First-principles data

With r2SCAN+rVV10, we obtain for SnGeSeTe (P21/m) a hole effective mass (harmonic mean over directions) of 0.361 m_0.
Calculations on InCl (indium chloride) (Cmcm) (+0.75% biaxial strain in the (001) plane) with DFT (PBEsol) yield a calculated direct gap E_g,dir of 1.069 eV.
With DFT (r2SCAN), we obtain for K2NaInI4 (potassium sodium indium iodide) (P2/m) (+1.5% uniaxial strain along [010]) a longest Na–neighbour distance in the first coordination sphere of 3.373 Å and a mean lateral strain ε_lat of -0.514 %.
Calculations on intermetallic SrSn2 (Pnma) with DFT (PBEsol) yield an atomic volume of 31 Å³ per atom.
With DFT (PBEsol), we obtain for Ca2Au2PSb (P3m1) (at 3 GPa) an atomic volume of 21 Å³ per atom.
With hybrid DFT (HSE06), we obtain for KRbAg2O4 (Amm2) (at 2.5 GPa) a calculated E_g of 2.4 eV.
Calculations on Zn5S4Te (R3m) with Stillinger-Weber (force field) yield a lowest optical-branch frequency at the BZ center (negative for an imaginary mode) of 45.39 cm⁻¹.
Calculations on MoNi2Al (P4/mmm) with LDA (VWN)+SOC yield a density of states within about 0.2 eV of the Fermi energy of 0.773 states/eV per atom and an average Fermi velocity of 3.827 10⁵ m/s.